DFT results

Formula; Space group; Case; Functional; Remark; CBM effective mass [mₑ]
tetragonal Ba6TiSiO10; I-42m, #121; -; DFT (PBE); -; 1.73
wurtzite BeO; -; -; DFT (PBE); -; 0.58
tetragonal ordered W0.75Mo0.25O3; I4mm, #107; uniaxial strain ε = +2% along [110]; DFT-LDA; doubtful: the gap is so narrow that the bands may be inverted; 0.22
PbGeSiO6; P2; -; DFT (PBE); -; 0.69
trigonal ScYAl2O6; P-3m1, #164; external pressure of 10 GPa; DFT (PBE); -; 0.44
wolframite InNbO4; -; -; DFT (PBE); -; 1.13
Pb2TiSnO6; Pmm2; -0.5% uniaxial strain along [100]; DFT (r2SCAN); -; 0.65
delafossite AgTaN2; -; (11-20)-plane biaxial strain: +0.5%; DFT (r2SCAN); doubtful; 0.37
LaTaO4; P2/c; on the lattice of YTaO4; DFT (r2SCAN); -; 1.50
stephanite (Ag5SbS4); -; -; DFT (PBEsol); -; 0.19
PbCl2-type CaF2; -; -; DFT (r2SCAN); -; 0.58
orthorhombic Ga2AsCl; Pmn2_1, #31; (001)-plane biaxial strain: +1%; DFT (PBEsol); doubtful; 0.24
monoclinic Sc3Ga2AlN6; Cm, #8; at the lattice parameters of In3Ga2AlN6; DFT (PBEsol); -; 0.30
cubic Cs2CdPbBr6; Fm-3m, #225; -; DFT (PBE); -; 0.27
rhombohedral PbSi4C5; R3m, #160; (0001)-plane biaxial strain: +1.2%; GFN1-xTB (tight binding); -; 0.43
In2BiSe4; P4/nnc; -; DFT (r2SCAN); -; 0.32
hexagonal InGaS3; P6_3/mmc, #194; -; DFT (r2SCAN); -; 0.07
scheelite SrWO4; I4_1/a, #88; -; DFT (PBE); -; 3.08
cubic Cs2TiCl6; Fm-3m, #225; -; DFT (PBE); doubtful; 3.35
hexagonal Lu2GaScO6; P-6m2, #187; +4.5% [1-100] uniaxial strain, lateral dimensions fixed; DFT-LDA; -; 0.89
orthorhombic InAlO3; Imma, #74; -; DFT (PBEsol); -; 0.27
monoclinic ordered ScTa0.5Nb0.5O4; P2, #3; -; DFT-LDA; -; 1.91
orthorhombic GaB3N3As; Pmm2, #25; -; r²SCAN+D3(BJ); doubtful; 0.63
trigonal Al5InAs6; P31m, #157; -; optB88-vdW; -; 0.12
triclinic Si3GeN4SeO; P1, #1; (100)-plane biaxial strain: -1.5%; DFT (r2SCAN); -; 0.69
Mg2SnTiO6; P4mm; -; DFT (r2SCAN); -; 0.59
trigonal PbNbAsO6; P312, #149; -; DFT (r2SCAN); doubtful; 0.76
monoclinic ordered LiIn0.5Ga0.5O2; P2/m, #10; -; PW91; -; 0.36
LiNbO3-type MgSiO3; -; +2.4% biaxial strain in (0001), no Poisson relaxation; RPBE; -; 0.42
monoclinic ordered KSn0.5Ge0.5Br3; Pm, #6; -; DFT (r2SCAN); doubtful; 0.70
cubic RbCdF3; Pm-3m, #221; -; DFT-LDA; -; 0.42
rhombohedral CrBr3; -; -; r²SCAN+rVV10; doubtful; 2.05